CuNi₂Pt₉ScZn₃ (Pmmm), (011) face by r²SCAN → E_surf 1.68 J m-2
Hf₃N₅Ti₃ (C2/m), (133̄) face by r²SCAN → E_surf 1.65 J m-2
AsCo₂Hf₂Sb (I4̄2d) by r²SCAN → E_f -0.73 eV per atom
Nb₂PdSe₆ (Cmc2₁) by r²SCAN+rVV10 → mass density 6.22 g/cm^3, E_hull (compound itself excluded from the hull) 9 meV per atom, cohesive energy per atom 4.60 eV per atom, N(E_F) 0.18 per eV per atom
BeReTi₂ (P4/mmm) by r²SCAN → magnetic moment 0.00 μB/atom
ReV₂ (P4₂/mnm), (110) face by r²SCAN → WF 4.55 eV
LiVMoO6 (P21/m) by r²SCAN+rVV10 → volume 11.4 Å³ per atom
In₂LaPt (Cmcm), (130) face by r²SCAN → WF 3.56 eV
BaPbSe₂ (P2₁/c) by HSEsol → E_f -1.44 eV per atom
MgNi₂O₃ (Fm3̄m) by r²SCAN → E_f -1.78 eV per atom
Ga₄SiZr₅ (Cmcm), (010) face by RPBE → oxygen adsorption energy calculated with the RPBE functional -1.56 eV
Ge₅Hf₃O₂₄Sr₈ (I4/mmm), (101) face by r²SCAN → E_surf 1.29 J m-2
A15 GaMo₃ (Pm3̄n), (110) face by r²SCAN → E_surf 2.86 J m-2
KSe₄Zr₂ (Cmcm) by r²SCAN+rVV10 (remark: the magnetic order is undecided) → magnetic moment 0.08 μB/atom
Sc₂Se₂Te (R3̄m) by r²SCAN → mass density 4.56 g/cm^3, cohesive energy per atom 4.79 eV per atom
Ba₂N₃Ta (C2/c) by r²SCAN → magnetic moment 0.00 μB/atom
BaF₈Y₂ (C2/m) by HSE → calculated smallest valence-to-conduction band separation at the same k-point 9.58 eV, calculated E_gap with SO coupling 9.50 eV
O₃SrTh (R3c) by HSE → calculated band gap 5.16 eV
BiLaO₃ (R3c) by a search for hops corrected in HSE06 (with a learned potential, which alone relaxed some or all structures) → copper interstitial migration energy along the most favorable pathway (HSE06) 0.54 eV
AlV2O4 (Cmmm) by r²SCAN → maximum local moment m_max 1.80 μB, saturation magnetisation μ_0M_s 0.00 T, absolute value of the spin polarization at E_F 0.00 %, energy of the lowest non-ferromagnetic order relative to the ferromagnetic state -138.1 meV per magnetic atom
As₇Cs₆RbS₁₅Si (P1) by r²SCAN+rVV10 → mass density 3.40 g/cm^3, E_hull (compound itself excluded from the hull) 49 meV per atom, cohesive energy per atom 3.39 eV per atom
B₄MoY (Pbam) by r²SCAN+rVV10 → B_0 224 GPa
CsGa₄Sb₂Sc₂Si₁₀Zr₁₄ (Cmmm) by r²SCAN → magnetic moment 0.00 μB/atom
Au₃C₂Ti₃ (P6₃/mmc), (0001) face by r²SCAN → E_surf 0.91 J m-2